Computed values

crystal & space group & case & functional & result & experiment \\
\hline
hexagonal ZrZn$_{3}$ & P6$_{3}$/mmc, #194 & temperature: 1000 & PET-MAD, by classical dynamics at 300 K & linear expansion coefficient α at room temperature from uMLIP molecular dynamics 14.0 ×10⁻⁶ K⁻¹ & - \\
shandite (Ni$_{3}$Pb$_{2}$S$_{2}$) & - & (0001) surface & the study of adsorption in HSE06 (starting from r2SCAN's structures) & HSE06 ΔE$_{ads}$(H) -0.17 eV; E$_{ads}$ of CO (HSE06) -0.89 eV; ΔE$_{ads}$(H) − ΔE$_{ads}$(CO) (HSE06) 0.71 eV & - \\
triclinic RbAs$_{3}$O$_{6}$ & P$\bar{1}$, #2 & - & HSEsol & computed smallest direct band-gap energy E$_{g}$,dir 5.07 eV; computed energy gap including spin-orbit interaction 5.03 eV; crystallographic density D$_{x}$ 3.87 g cm⁻³; ΔE vs. competing phases 25 meV atom⁻¹ & - \\
LaRuSi3 & I4mm & - & r²SCAN & volume 18.1 A^3/atom & - \\
tetragonal ZrTe$_{4}$ & P4/mcc, #124 & $\mathrm{H_{i}}$ defect & r2SCAN+rVV10 & binding energy of a single interstitial H atom -0.81 eV; change in cell volume induced by one extra hydrogen atom 2.2 Å³; Δμ$_{tot}$ of the cell upon incorporation of a single H atom 0.00 μ_B & - \\
AlTaMoO6 & P21/c & - & r2SCAN+rVV10 & elastic shear modulus 117 GPa; tensile modulus 300 GPa & - \\
cubic Si & I$\bar{4}$3m, #217 & - & HSE & computed bandgap energy 1.92 eV & Si (diamond structure, Fd-3m): band gap 1.1 eV (0 K) \\
triclinic LiNb$_{6}$O$_{12}$ & P$\bar{1}$, #2 & - & r²SCAN & formation enthalpy -2.69 eV atom⁻¹ & - \\
monoclinic Li$_{4}$BaSrCaSi$_{2}$N$_{6}$ & C2, #5 & - & r²SCAN & bulk modulus 97 GPa & - \\
trigonal Na$_{3}$Ga$_{3}$WO$_{6}$(AsO$_{4}$)$_{2}$ & P321, #150 & - & r²SCAN & crystallographic density D$_{x}$ 4.70 g cm⁻³; ΔE vs. competing phases 19 meV atom⁻¹; atomisation energy per atom 4.79 eV atom⁻¹ & - \\
orthorhombic Hf$_{2}$Zr$_{3}$Ge$_{5}$ & Pnma, #62 & - & r²SCAN & mean E$_{vac}$ for a set of vacancies 1.83 eV & - \\
orthorhombic ZnGaAlO$_{4}$ & Imma, #74 & - & r²SCAN & magnetization M 0.00 μB per atom & - \\
triclinic Hf$_{5}$W$_{3}$O$_{19}$ & P$\bar{1}$, #2 & - & r²SCAN & volume 14.1 A^3/atom & - \\
tetragonal ThHfN$_{2}$Te & I$\bar{4}$m2, #119 & - & HSE06 with spin-orbit coupling where it matters, averaged at 300 K, over all directions & average hole effective mass (HSE06) 0.58 m0 & - \\
orthorhombic Rh$_{5}$AgSn$_{2}$ & Pbam, #55 & - & r²SCAN & volume 15.6 A^3/atom & - \\
orthorhombic CdZnO$_{2}$ & Pna2$_{1}$, #33 & - & r²SCAN & ion-clamped dielectric constant (r²SCAN) 5.80 & - \\